Calculated properties

| compound | space group | system | theory | remark | result |
|---|---|---|---|---|---|
| gas-phase reaction ScHCl2 → ScCl2 + H | - | - | r2SCAN-D4//PBE0-D3(BJ) | not checked against measurements | bond dissociation enthalpy at 298 K 282.8 kJ/mol |
| clean CoSi₂(111) surface with Si–Co–Si trilayer termination | - | Cl atom (bonded to Ta; Cl-Ta 2.28 Å; one of 2 alike) of intact adsorbed TaCl5, at a coverage of 0.91/nm² | r2SCAN ΔSCF on r2SCAN+rVV10 geometries | not checked against measurements; at best metastable, as a reacted form is lower | core-level Cl 2p3/2 binding-energy shift (relative to Cl bonded to Ta in gaseous TaCl5, 2.32 Å from its heavy neighbour, after adding the adsorbate-free surface's work function) -1.81 eV; initial-state part of the Cl 2p3/2 shift (relative to Cl bonded to Ta in gaseous TaCl5, 2.32 Å from its heavy neighbour, after adding the adsorbate-free surface's work function) 0.40 eV; final-state (screening) part of the Cl 2p3/2 shift (relative to Cl bonded to Ta in gaseous TaCl5, 2.32 Å from its heavy neighbour, after adding the adsorbate-free surface's work function) -2.21 eV |
| amorphous multicomponent oxide with In, Ga and Zn cations in a mole ratio of 1:1:2 | - | Ga atom (neighbours O at 1.80, 1.81, 1.86 and 1.94 Å; nearest metal Zn at 3.16 Å; 2.41 Å from the defect) at interstitial H (charge +1; as a hydroxyl; nearest metals Ga at 2.4 Å, Zn at 2.5 Å, Zn at 2.6 Å, Zn at 2.8 Å and Ga at 2.9 Å) | LAK ΔSCF on r2SCAN geometries | not checked against measurements; a learned potential made the glass; without the cell's charged background, about 0.2 eV higher per unit of positive charge | core-level Ga 2p binding-energy shift (relative to its element's mean in the defect-free film) 0.20 eV |
| B₂H₆ adsorbate on Si(110) with a complete Si–H termination layer | - | associative (non-dissociative) adsorption at 0.80 nm⁻² | r2SCAN+rVV10 | not checked against measurements | adsorption energy (negative if bound) -0.18 eV |
| gas-phase dissociation Ge(SMe)4⁻ → Ge(SMe)3 + SMe⁻ | - | - | ωB97M-V//ωB97X-D3(BJ) | not checked against measurements | dissociation energy at 0 K 1.88 eV |
| gaseous RuF2⁺ | - | quartet, cation of: ruthenium difluoride | ωB97X-D3(BJ) | - | zero-point energy 0.115 eV |
| charge-compensated Ba-doped tetragonal HfO₂ (P42/nmc) with Ba on 3.12% of cation sites and vacancies on 1.56% of O sites | - | epitaxially strained to the (001) plane of the polar phase at +1% biaxial strain, in its own lowest-energy orientation, single Hf₃₁BaO₆₃ SQS | PBEsol | the same calculation in r2SCAN+rVV10 missed its lab check; the tetragonal cell is distorted, and is tetragonal only on average | energy relative to the polar Pca21 film 71.1 meV per formula unit |
| Lu₃Ge₄ | Cmcm, No. 63 | r²SCAN geometry, a < b < c setting | r2SCAN | - | ballistic conductance per area (across the (001) plane) 0.294 ×10¹⁵ S/m²; ballistic conductance per area (across the (100) plane) 0.317 ×10¹⁵ S/m²; ballistic conductance per area (across the (010) plane) 0.248 ×10¹⁵ S/m²; ballistic conductance per area (across the (110) plane) 0.310 ×10¹⁵ S/m²; ballistic conductance per area (across the (101) plane) 0.315 ×10¹⁵ S/m²; ballistic conductance per area (across the (011) plane) 0.252 ×10¹⁵ S/m² |
| Ti–ligand bond scission on N/Ti-terminated TiN(100) (Ti(cyclo[CCHCHCHCHCH])* → Ti* + cyclo[CCHCHCHCHCH]*) | - | - | rev-vdW-DF2 | this method puts whole depositions too far uphill | reaction energy (each species adsorbed separately) 1.75 eV |
| the gas-phase ligand exchange RhCl3 + BH3 → RhHCl2 + BH2Cl | - | - | transition-state theory with Eckart tunneling on PBE0-D3(BJ)//ωB97X-D3(BJ) | not checked against measurements; in ωB97M-V at 300 °C it's limited by collisions, so only an upper bound; a ground state's spin is unsure; part of the path wasn't followed, so the barrier may be higher; needs a change of spin, so may be far slower; overstated, as the saddle lies below the reactants | log10 of the rate constant in cm³ molecule⁻¹ s⁻¹ (100 °C, singlet path, high-pressure limit) -9.2; log10 of the rate constant in cm³ molecule⁻¹ s⁻¹ (200 °C, singlet path, high-pressure limit) -9.2; log10 of the rate constant in cm³ molecule⁻¹ s⁻¹ (300 °C, singlet path, high-pressure limit) -9.1; log10 of the rate constant in cm³ molecule⁻¹ s⁻¹ (400 °C, singlet path, high-pressure limit) -9.1 |
| NH* → H* + N* on Si-terminated tetragonal WSi₂(112) | - | - | harmonic transition-state theory on rev-vdW-DF2 | this method missed its lab check on barriers; the surface itself rearranges | log10 of the forward rate constant in s⁻¹ (200 °C) 1.3; log10 of the forward rate constant in s⁻¹ (300 °C) 3.4; log10 of the forward rate constant in s⁻¹ (400 °C) 4.9; log10 of the backward rate constant in s⁻¹ (300 °C, per site at unit coverages) 1.3 |
| BCl₃ adsorbed on a β-Si₃N₄(0001) surface terminated with 6.0 NH₂ nm⁻² and 6.0 NH nm⁻² | - | associative (non-dissociative) adsorption at 0.67 nm⁻² | ωB97M-V//r2SCAN+rVV10 | not checked against measurements | adsorption energy (negative if bound) -1.73 eV |
| reaction Ru(Me-amd)2* → Ru(CH3NC(CH3)NCH2)(Me-amd)* + H* on Ru/Si-terminated CsCl-type RuSi(110) | - | Me-amd: N,N'-dimethylacetamidinate | harmonic transition-state theory on r2SCAN+rVV10//rev-vdW-DF2 | the same calculation in rev-vdW-DF2 missed its lab check on barriers; the barrier may be far too high, as the path may not begin at the reactant's lowest pose | log10 of the forward rate constant in s⁻¹ (200 °C) -0.3; log10 of the forward rate constant in s⁻¹ (300 °C) 2.2; log10 of the forward rate constant in s⁻¹ (400 °C) 3.9; log10 of the backward rate constant in s⁻¹ (300 °C, per site at unit coverages) 6.4 |
| Ne + Nb system (two neutral atoms in free space) | - | lowest electronic state found, classical scattering, repulsive part of the potential, Ne projectile on a stationary Nb target, lab-frame energy | scalar-relativistic r2SCAN | not checked against measurements | nuclear stopping cross section (at 122 eV) 111 eV Å²; nuclear stopping cross section (at 365 eV) 189 eV Å²; nuclear stopping cross section (at 1217 eV) 321 eV Å²; nuclear stopping cross section (at 3652 eV) 442 eV Å² |
| alpha-moly disilicide | - | substitutional germanium on the molybdenum site (Ge(Mo)) | PBEsol | not checked against measurements | lowest principal value of the elastic dipole (positive if it expands the crystal) 7.0 eV; middle principal value of the elastic dipole (positive if it expands the crystal) 12.8 eV; highest principal value of the elastic dipole (positive if it expands the crystal) 12.8 eV |
| zinc monoxide | - | zinc vacancy (V(Zn)), total spin moment of 1 μB in the -1 charge state and 0 μB in the -2 charge state | HISS | such barriers missed their lab check, and real ones can be far lower | classical capture barrier from the configuration-coordinate curves (electron capture at charge -1) 0.12 eV; Marcus capture barrier (electron capture at charge -1) 0.18 eV; Marcus capture barrier (hole capture at charge -2) 0.10 eV |
| ScAl | Pm-3m, No. 221 | interstitial oxygen (Oᵢ) diffusion, O₂ pressure of 1 bar, dilute limit assumed, compound phases excluded | RPBE + harmonic transition-state theory on rescaled r2SCAN geometries and vibrations | not checked against measurements; beyond the dilute limit, so only a formal value | log10 of the permeability in atoms/(m s) (100 °C) 47.9; log10 of the permeability in atoms/(m s) (400 °C) 34.6; log10 of the permeability in atoms/(m s) (800 °C) 28.5 |
| reactant complex of the gas-phase reaction Si(CH3)3(N(CH3)2) + SiF(OH)(OSiH3)2 → Si(CH3)3(OSiF(OSiH3)2) + HN(CH3)2 | - | singlet; second reactant: a molecular model of a silanol beside a fluoride; surface modeled: silica | ωB97X-D3(BJ) | - | H-N distance (bond that the reaction forms) 1.70 Å; H-N Mayer bond order (bond that the reaction forms) 0.12 |
| HfFCl₂ + F⁺ + 2e⁻ channel in the electron ionization of gas-phase HfF₂Cl₂ | - | - | r2SCAN-D4//ωB97X-D3(BJ) | not checked against measurements | thermochemical threshold energy at 0 K 24.40 eV |
| Ga₂O₃ (amorphous) | - | one H2 molecule, bottleneck of one cell, ring = 5 Ga + 5 O, d(bottleneck center–nearest atom) = 1.83 Å in the unperturbed host, guest–host d_min = 1.72 Å for H···O | transition-state theory on r2SCAN+rVV10 | not checked against measurements; a learned potential made the glass; bonds of the glass change; for the intact gas, which may also react with the glass; uncertain by an order of magnitude or more; a real film may be far more permeable | log10 of the permeability in mol/(m s Pa) (that cell's, dilute gas, 25 °C) -43.8; log10 of the permeability in mol/(m s Pa) (that cell's, dilute gas, 200 °C) -32.7; log10 of the permeability in mol/(m s Pa) (that cell's, dilute gas, 400 °C) -27.2 |
| the D022 Al3Ti(112) / 4 atomic planes of hcp Ru(0001) / D022 Al3Ti(112) junction | - | listed from the bottom up, matched at 3:13:3 surface cells, strained by up to 2.6%, each crystal's close-packed rows turned from the last one's by 19° then 19°, the two leads twinned | r2SCAN | an idealized interface | interlayer spacing (between the Ru and the upper Al3Ti) 2.19 Å; shortest Ru-Al distance (between the Ru and the upper Al3Ti) 2.44 Å; shortest Ru-Ti distance (between the Ru and the upper Al3Ti) 2.35 Å |
| gaseous MgCl(NHtBu) | - | name: (tert-butylamido)chloromagnesium | ωB97M-V without VV10//ωB97X-D3(BJ) | - | dipole moment 2.92 D |
| ferroelectric lithium metatantalate | - | substitutional hydrogen on the oxygen site (H(O)) | HSE06 | the host's gap is unsure; this method missed its lab check | transition level above valence band (+1/0) 5.00 eV; transition level below conduction band (+1/0) 0.49 eV |
| hexagonal ZnO (P63mc) with Sc substituting for 6.25% of the Zn atoms (2.6×10²¹ cm⁻³) | - | periodic dopants in the neutral charge state, lattice vectors of the r2SCAN-relaxed undoped host, spin-orbit effects omitted | LAK on r2SCAN geometries | the same calculation in HSE06 missed its lab check | calculated change in the band gap on doping (between the host-like band edges) 0.051 eV |
| the aqueous reaction CH3C(O)OOH + GeH2F(SiH3) → CH3COOH + GeHF(OH)(SiH3) | - | undissociated molecules at 1 mol/L in pure water, no explicit solvent | PBE0-D3(BJ)/SMD//B3LYP-D4 | checked against only a few measurements | Gibbs energy of reaction at 25 °C -374.0 kJ/mol |
| TiO₂:Zr (rutile, 1 Zr_Ti in 8 f.u.) | - | coherent (101) epilayer on MoO₂ substrate, SG P1, ideal rutile crystal axes | PBEsol | the same calculation in PBEsol on the r2SCAN+rVV10 structure missed its lab check; for one orientation of the dopants | optical permittivity along a 6.11; optical permittivity along b 6.36; optical permittivity along c 7.90 |
| hydrogen-occupied oxygen vacancy (one H) in a-In-Ga-Zn-O, metal atomic ratio In:Ga:Zn = 2:1:2 | - | averaged over sites | DD-PBE0 | a learned potential made the glass; not checked against measurements | reaction energy per H of filling the vacancy from H2 gas (negative if favourable) (charge 0 when empty and +1 when filled, Fermi level at the conduction band minimum) -0.21 eV; reaction energy per H of filling the vacancy from H2 gas (negative if favourable) (charge +2 when empty and +1 when filled, Fermi level at the conduction band minimum) -0.95 eV |
| dissociation of adsorbed CCHCHCCHC into adsorbed CCHCHC and CHC on Si-terminated C49 TiSi₂(021) (lattice parameters a < c < b) | - | - | rev-vdW-DF2 | not checked against measurements | reaction energy (each species adsorbed separately) 0.37 eV |
| alpha-aluminum(III) oxide | R-3c, No. 167 | interstitial calcium (Caᵢ), in the lowest-lying minimum on its diffusion path | PBEsol | not checked against measurements | lowest principal value of the elastic dipole (positive if it expands the crystal) (charge +2, Fermi level at the valence band top) 22.2 eV; middle principal value of the elastic dipole (positive if it expands the crystal) (charge +2, Fermi level at the valence band top) 27.6 eV; highest principal value of the elastic dipole (positive if it expands the crystal) (charge +2, Fermi level at the valence band top) 50.1 eV |
| H2S adsorbed on bare zinc-blende ZnS(110) | - | associative (non-dissociative) adsorption at 0.82 nm⁻² | r2SCAN+rVV10 | - | net Bader charge on the adsorbate 0.08 e; vacuum level shift on adsorption -0.25 eV |
| subsurface interstitial H under the Rh(100) surface | - | 1.7 H atoms/nm², most stable site 2.15 to 4.3 Å deep | rev-vdW-DF2 | - | largest displacement of a host atom 0.06 Å; strain energy of the host lattice 0.09 eV |
| gas-phase reaction TiCl3(OSiMe3) → TiCl3 + OSiMe3 | - | - | a collision-limit estimate on r2SCAN-D4//PBE0-D3(BJ) | not checked against measurements | log10 of an upper bound on the high-pressure rate constant in s⁻¹ (200 °C) -34.1; log10 of an upper bound on the high-pressure rate constant in s⁻¹ (300 °C) -24.9; log10 of an upper bound on the high-pressure rate constant in s⁻¹ (400 °C) -18.4 |